Simulation summary

| formula | system | method | remark | result |
|---|---|---|---|---|
| the aqueous cleavage of the Si-O bond of Si-OH at a corner of the cage Si4O6, whose other corners bear H (a cluster model of SiO2) by HF with H3O⁺ | 3 further explicit waters, etchant at 1 mol/L, its parts already together, associative path | ωB97M-V/SMD//B3LYP-D4 | this method missed its lab check | reactant complex (RC) electronic energy relative to infinitely separated reactants -37.8 kJ mol⁻¹; TS1 electronic energy relative to the free reactants (Si-F bond forms) -20.1 kJ mol⁻¹; ΔEel (separated reactants → INT1 adduct) -44.8 kJ mol⁻¹; ΔE_elec of the H-transfer transition state TS2 vs. separated reactants -33.8 kJ mol⁻¹; ΔEel(separated reactants → adduct IM2) -52.2 kJ mol⁻¹; ΔEel of the Si–O bond-breaking transition state TS3 vs. separated reactants -38.7 kJ mol⁻¹ |
| hydrolysis of the Si–O bond of Si(OSiH3)(CH3)2-OSiH3 (a low-k organosilicate cluster model) in aqueous solution | 3 further explicit waters, in pure water, associative path | ωB97M-V/SMD//B3LYP-D4 | this method missed its lab check | reactant complex (RC) electronic energy relative to infinitely separated reactants -28.7 kJ mol⁻¹; TS1 electronic energy relative to the free reactants (Si-O bond forms) 67.9 kJ mol⁻¹; ΔEel (separated reactants → INT1 adduct) 60.6 kJ mol⁻¹; ΔE_elec of the H-transfer transition state TS2 vs. separated reactants 66.6 kJ mol⁻¹; ΔEel(separated reactants → adduct IM2) 66.0 kJ mol⁻¹; electronic energy of the third transition state relative to the separated reactants (Si-O breaks and 2 H transfers) 73.7 kJ/mol |
| hydrolytic scission of the Si–Si bond of the silicon model cluster SiH2(SiH3)-SiH3 in water with assistance from ethylenediamine (EDA) | 3 further explicit waters, etchant at 1 mol/L, associative path | ωB97M-V/SMD//B3LYP-D4 | this method missed its lab check | reactant complex (RC) electronic energy relative to infinitely separated reactants -24.7 kJ mol⁻¹; relative electronic energy of TS1 (Si–O formation and H transfer, separated reactants set to zero) 16.9 kJ mol⁻¹; ΔEel (separated reactants → INT1 adduct) 0.1 kJ mol⁻¹; relative electronic energy of TS2 (Si–Si scission, separated reactants = 0) 16.1 kJ mol⁻¹; ΔE_elec of INT2 (bond broken, new group on the center) vs. separated reactants 8.3 kJ mol⁻¹; ΔE(TS3, H transfer) relative to isolated reactants 12.3 kJ mol⁻¹ |
| oxidation of the Si-Ge bond in the SiGe cluster model SiH(GeH3)2-GeH3 by aqueous peracetic acid | 3 further explicit waters, etchant at 1 mol/L, multistep oxidation | ωB97M-V/SMD//B3LYP-D4 | this method missed its lab check | reactant complex (RC) electronic energy relative to infinitely separated reactants -33.3 kJ mol⁻¹; E_elec rel. to isolated reactants (TS1, Si-O formation, 2 × H transfer) 44.7 kJ mol⁻¹; Eel(adduct intermediate) − Eel(separated reactants) 42.9 kJ mol⁻¹; electronic energy of the second transition state relative to the separated reactants (Ge-O forms, Si-Ge breaks, O-O breaks and 2 H transfers) 69.9 kJ/mol; E_elec(PC) rel. to isolated reactants -455.3 kJ mol⁻¹ |